Simulation summary

Calculations on AgAl6Sn (P4/mmm) (on the lattice of AgGa6Sn) with DFT (LDA) yield a calculated band gap of 0.0 eV.

With DFT (PBE), we obtain for TiTaFe4 (P3m1) a net magnetic moment of 0.0 μB/atom.

Calculations on C₁₂H₈N₂O₄ (P1̄, #2) (external pressure of 4 GPa) with HSE06+D3 (remark: doubtful) yield a mean electron effective mass of 0.84 m_e.

With DFT (r2SCAN), we obtain for Fe₂Al₃Sn (Fd3̄m, #227) a density of 5.880 g/cm³, a mean distance to the nearest neighbour of 2.441 Å, a lattice constant a of 11.21 Å and a mean distance from the Sn site to its 12 nearest neighbours of 2.702 Å.

With PET-OMat-S (machine-learned potential), we obtain for YCdAl (P6₃/mmc, #194) a volume of 23 Å³/atom.

Calculations on C₄H₈I₄Sn (P4̄2₁c, #114) (+1% (110) biaxial strain) with optPBE-vdW yield an energy relative to the unstrained cell of 0.080 meV/atom and a mean in-plane stress, positive in tension of 0.167 GPa.

Calculations on La₂Bi (I4/mmm, #139) (using the La₂Sb cell parameters) with DFT (PBEsol) yield a density of states within about 0.2 eV of the Fermi level of 1.355 states/eV per atom.

Calculations on Sc₂Ti₂ReAl₃ (I4̄m2, #119) with PET-OMat-S (machine-learned potential) yield a volume of 17 Å³/atom.